AuSn2 [I4/mcm] / HSE12 / calculated band gap 0.00 eV; vs experiment: AuSn2 (Pbca): band gap 0 eV (a metal, no gap)